Calculated properties

## SiC (P6$_3$mc), substitutional Cr on the Si site at the Si-core 90° Shockley partial in the basal plane, 4H polytype, Burgers vector 1/3⟨1-100⟩, line along ⟨11-20⟩, glide plane (0001), core structure: glide set, with the double-period reconstruction, one defect per 12.3 Å of line
r2SCAN results
remark: this method missed its lab check in Si
binding energy to the dislocation (positive = attractive) at a Fermi level 0.48 eV above the VBM: 1.13 eV
binding energy to the dislocation (positive = attractive) at a Fermi level 2.4 eV above the VBM: 1.25 eV